Calculated properties

[optPBE-vdW] tetragonal CuAuLi8 (space group I41/a), (001) biaxial strain, ε = -0.5%: atomic volume = 16 A^3/atom
[DFT (r2SCAN)] tetragonal Co7Ru (space group I4/mmm): atomic volume = 11 A^3/atom
[rSCAN] tetragonal PbNbNO2 (space group P4/mmm): atomic volume = 13 A^3/atom
[PET-MAD-S 1.6 (machine-learned potential)] tetragonal Sr2Zn3Ga4Sn (space group P-4m2): atomic volume = 21 A^3/atom
[DFT (r2SCAN)] tetragonal VMnPd6 (space group P4/mmm): atomic volume = 15 A^3/atom
[DFT-PBEsol] HfWTi2Si4 (space group Pmm2): atomic volume = 15 A^3/atom
[PET-OMAD-S (machine-learned potential)] rhombohedral MgScS2 (space group R-3m): atomic volume = 17 A^3/atom
[PET-OMat-S (machine-learned potential)] tetragonal Sc2Ti2WAl3 (space group I-4m2): atomic volume = 18 A^3/atom